Compound & Symmetry & System & Method & Remark & Highest optical phonon frequency at Γ [1/cm] & experimental value \\
\hline
BeHg3Te4 & I-42m & - & PET-OMat-S (machine-learned potential) & without LO-TO splitting & 401 & - \\
antimony trifluoride & Ama2 & - & rVV10 & without LO-TO splitting & 520 & - \\
InGa3As3N & Pm & - & PBEsol & without LO-TO splitting & 554 & - \\
ordered Mg0.5Hg0.5S & I-42d & - & PET-OMat-S (machine-learned potential) & without LO-TO splitting & 341 & - \\
MgPb3O4 & P-43m & - & r2SCAN & without LO-TO splitting & 454 & - \\
LaIrAs & I41md & - & PBEsol & without LO-TO splitting & 247 & - \\
TaNi6Sn & P4/mmm & using the TaPt6Sn cell parameters & r2SCAN & without LO-TO splitting & 166 & - \\
Pb2ZnO3 & Immm & - & HSE06 & without LO-TO splitting & 546 & - \\
Cu2SnSiO6 & Pmm2 & using the Cu2SnGeO6 cell parameters & HSE06+D3(BJ) & without LO-TO splitting & 983 & - \\
V3W5 & Im-3m & +1.5% biaxial strain in the (110) plane & PBEsol & without LO-TO splitting & 301 & - \\
sinoite (disilicon dinitride oxide) & - & - & PBEsol & without LO-TO splitting & 1056 & - \\
SrLa2Ga3 & P4/mmm & - & r2SCAN & without LO-TO splitting & 134 & - \\
SrMg2H6 & P-31m & biaxially strained by -1.5% in the (11-20) plane & r2SCAN & without LO-TO splitting & 1371 & - \\
V6PtMg & Pm-3 & - & MACE-MPA-0 (machine-learned potential) & without LO-TO splitting & 332 & - \\
InAl5As3Sb3 & P3m1 & (11-20) in-plane biaxial strain of -1.5%, no out-of-plane cell relaxation & PBEsol & without LO-TO splitting & 379 & - \\
RbIO3 & R3m & - & r2SCAN & without LO-TO splitting & 758 & - \\
KIrSe2 & R3m & - & r2SCAN & without LO-TO splitting & 216 & - \\
ordered Sn0.9Si0.1 & R3m & - & PET-OMat-S (machine-learned potential) & without LO-TO splitting & 298 & - \\
AlB2-type niobium diboride & - & (10-10) in-plane biaxial strain of +1.6%, no out-of-plane cell relaxation & PBEsol & without LO-TO splitting & 801 & - \\
LaCuSi & P63/mmc & uniaxial strain ∥ [11-20]: -4.5%, transverse dimensions constant & PBEsol & without LO-TO splitting & 333 & - \\
SrFe2S4 & I4/m & - & PBEsol & without LO-TO splitting & 434 & - \\
zinc-blende cadmium selenide & - & -3% [110] uniaxial strain & bond-order (force field) & without LO-TO splitting & 230 & unstrained CdSe (zincblende, F-43m): zone-centre TO phonon 169 cm⁻¹ (300 K) \\
BSi2As & I-42d & at 3 gigapascals & HSE06 & without LO-TO splitting & 795 & - \\
ordered Mg0.8Zn0.2S & R3m & - & SevenNet-l3i5 (machine-learned potential) & without LO-TO splitting & 401 & - \\
Ag2CdSiSe2Te2 & C2 & - & PBEsol & without LO-TO splitting & 385 & - \\
Sc5Ir & C2/m & - & PBEsol & without LO-TO splitting & 264 & - \\
La2PbSnO6 & R-3 & - & PET-MAD-S 1.6 (machine-learned potential) & without LO-TO splitting & 595 & - \\
ZrTiPd & P4/nmm & biaxially strained by +0.8% in the (001) plane & PBEsol & without LO-TO splitting & 290 & - \\
V5Ge & Cmmm & at 15 gigapascals & HSE06 & without LO-TO splitting & 381 & - \\
SrCaRh4Sn4 & Cmmm & uniaxial strain ∥ [001]: +3%, transverse dimensions constant & r2SCAN & without LO-TO splitting & 219 & - \\
Y2AuCu & P4/mmm & - & HSE06 & without LO-TO splitting & 157 & - \\
Ti4S2Se5Te & P3m1 & - & rVV10 & without LO-TO splitting & 325 & - \\